Calculated properties

Calculations on IrSnYb (No. 189) with DFT-r2SCAN yield a width of the hyperbolic region of 0.00 eV and an interband ε2 averaged over 800–2500 nm of 47.
Calculations on BaSi(BO3)2 (R-3) with DFT-r2SCAN yield an average net Bader charge per Ba atom of 1.67 e, an average net Bader charge per Si atom of 3.36 e, an average net Bader charge per B atom of 2.42 e and an average net Bader charge per O atom of -1.65 e.
With r2SCAN+rVV10 shifted to the HSE06 gap, we obtain for Cl7RbSn2Tl2 (No. 44) an index of refraction for a-polarized light (589 nm) of 2.29, a nb(589 nm) of 2.16 and a c-axis refractive index at 589 nm of 2.12.
Calculations on Lu4O4Se3 (No. 38) with DFT-r2SCAN yield a number of 4p electrons per selenium atom in filled states of 4.4 and a mean energy of the filled selenium 4p states measured from the valence band edge of -2.92 eV.
With r2SCAN+rVV10, we obtain for the 121Sb Mössbauer spectrum of Rb3KCu2Sb2 (Pm) a ⟨δ⟩ relative to InSb of 1.36 mm/s.
With r2SCAN shifted to the HSE06 gap, we obtain for CaO4PdSc (No. 15) a RI (long-wavelength limit) of 2.36, a high-frequency dielectric constant of 5.56, a real part of the complex refractive index at 589 nm of 2.81, a long-wavelength birefringence of 0.539, a birefringence value (Δn) at λ = 589 nm of 1.300 and a direct absorption edge (α = 1 μm⁻¹) of 2.25 eV.
Calculations on ReRuV2 (No. 123) with DFT-r2SCAN yield a nearest-neighbour bond length d(V–Re) of 2.59 Å and a nearest-neighbour bond length d(V–Ru) of 2.61 Å.
Calculations on C26H22N4O6 (No. 2) with DFT-HSE06 yield a computed energy gap of 2.67 eV.
Calculations on CrCl3·6H2O (No. 15) with r2SCAN+U+rVV10 shifted to the HSE06 gap yield a direct absorption edge (α = 1 μm⁻¹) of 5.15 eV, a computed absorption edge offset above Eg of 0.59 eV, a direct absorption edge (α = 10 μm⁻¹) of 5.92 eV, an absorption coefficient at 589 nm from direct transitions of 0.00 per μm and an ideal solar cell efficiency for a 0.5 μm thick absorber with direct absorption only of 0.0 %.
With DFT-r2SCAN, we obtain for AuGa (No. 63) a Drude plasma energy ħΩ_p of 6.77 eV, a √⟨v_F²⟩ of 10.5 ×10⁵ m/s, a product of resistivity and mean free path of 11.8 ×10⁻¹⁶ Ω m², a lowest free-carrier plasma energy of 6.06 eV, a Drude plasma energy (maximum over directions) of 7.84 eV and a ρλ product along the best axis of 9.14 ×10⁻¹⁶ Ω m².
Calculations on K4Np3PuSe8 (R-3m) with r2SCAN+rVV10 yield a number of 3p electrons per potassium atom in filled states of 6.0, a mean energy of the filled potassium 3p states measured from the valence band edge of -14.49 eV, a number of 6d electrons per neptunium atom in filled states of 1.9, a number of 5f electrons per neptunium atom in filled states of 4.2, a mean energy of the filled neptunium 5f states measured from the valence band edge of -0.72 eV and a number of 6d electrons per plutonium atom in filled states of 2.0.
With DFT-r2SCAN, we obtain for Au4CdK2S4 (No. 72) a C11 of 48.7 GPa, a C12 of 29.3 GPa, a C13 of 23.6 GPa, a C22 of 35.3 GPa, a C23 of 25.4 GPa and a C33 of 45.5 GPa.
Calculations on Ba2CrS4 (No. 62) with r2SCAN+rVV10 yield a cell volume per atom of 26.1 Å^3/atom.
With r2SCAN+rVV10, we obtain for As2Sr2Zn (No. 36) a C11 of 108 GPa, a C12 of 32.4 GPa, a C13 of 29.7 GPa, a C22 of 73.0 GPa, a C23 of 36.1 GPa and a C33 of 63.0 GPa.
With DFT-r2SCAN, we obtain for Co2LaSi (No. 194) a bare intraband plasma frequency ħω_p of 4.15 eV, a lowest unscreened intraband plasma energy over electric-field directions of 3.88 eV, an energy of the lowest-lying plasmon of 13.78 eV, a localized surface plasmon resonance quality factor −ε1/ε2 at 633 nm of 0.18, an absorptance averaged over the solar spectrum in the opaque limit of 43 % and a light transmittance τv of a 10 nm layer of 32 %.
With DFT-r2SCAN, we obtain for Mo2Pt (No. 12) an interband contribution to ε2 at 0.5 eV of 97, an interband contribution to ε2 at 0.75 eV of 78, an interband contribution to ε2 at 1 eV of 63, an interband contribution to ε2 at 1.25 eV of 51, an interband contribution to ε2 at 1.5 eV of 48 and an interband contribution to ε2 at 2 eV of 38.